DFT results

rhombohedral NaSbSe2 (R-3m) by PET-OMat-S (machine-learned potential) => volume 26 Å³ per atom
rhombohedral CuIn2PtO6 (R3) by MACE-MPA-0 (machine-learned potential) => bulk modulus 146 GPa